Computed values

With HSE06, we obtain for Cm$_2$Zr$_2$O$_7$ [Fd$\bar{3}$m] a HSE06 mean altermagnetic band splitting of 0.073 eV.

Calculations on CuAgCsF$_5$ [C2/c] with HSE06 yield a HSE06 mean altermagnetic band splitting of 0.079 eV.

With a study of an altermagnet's splitting in HSE06 (with r2SCAN's k-mesh correction), we obtain for Fe$_2$Mn$_2$Zn$_4$Sm$_4$Ba$_4$O$_{21}$ [P$\bar{4}$m2] (remark: from a coarse k-mesh) a HSE06 mean altermagnetic band splitting of 0.093 eV.

Calculations on VCrSiO$_5$ [C2/c] with HSE06 yield a HSE06 mean altermagnetic band splitting of 0.072 eV.